GdI3 [C2/m] by r2SCAN+rVV10 -> barrier height for layer gliding 1.29 meV/Å^2
WS$_5$ [Cmcm] by rev-vdW-DF2 -> barrier height for layer gliding 4.02 meV/Å^2, sliding barrier ΔE$_{slide}$ (larger value if there are two inequivalent gaps) 4.02 meV/Å^2
PdTaTe$_5$ [Cmcm] by r2SCAN+rVV10 -> barrier height for layer gliding 3.14 meV/Å^2, sliding barrier ΔE$_{slide}$ (larger value if there are two inequivalent gaps) 3.14 meV/Å^2
Nb$_2$Te [P4/nmm] by r2SCAN+rVV10 -> barrier height for layer gliding 6.34 meV/Å^2, sliding barrier ΔE$_{slide}$ (larger value if there are two inequivalent gaps) 6.34 meV/Å^2